{"compound": "cobalt nickel phosphide (CoNiP)", "space_group": "F-43m", "system": "double counting: fixed, kelvin: 600", "method": "PBEsol+DMFT at 600 K with a fixed double counting", "magnetic-ion share of the DMFT DOS at the gap edge where that share is smaller (0 if gapless or if a wide band sets the gap) [%]": 0.0}